AgBa2LuO4 [#123] by G0W0@r2SCAN (with r2SCAN's spin-orbit coupling added) => theoretical min. direct gap (G0W0, incl. SOC) 3.31 eV, theoretical Eg,dir − Eg (G0W0+SOC) 0.38 eV
Cs4P2Zn [#166] by G0W0@r2SCAN (with r2SCAN's spin-orbit coupling added) => theoretical min. direct gap (G0W0, incl. SOC) 2.11 eV, theoretical Eg,dir − Eg (G0W0+SOC) 0.26 eV
YGaSe3 [Cmc21] by G0W0@r2SCAN (with r2SCAN's spin-orbit coupling added) => theoretical min. direct gap (G0W0, incl. SOC) 2.49 eV, theoretical Eg,dir − Eg (G0W0+SOC) 0.00 eV
BaHfS3 [#62] by G0W0@r2SCAN (with r2SCAN's spin-orbit coupling added) => theoretical min. direct gap (G0W0, incl. SOC) 2.31 eV, theoretical Eg,dir − Eg (G0W0+SOC) 0.00 eV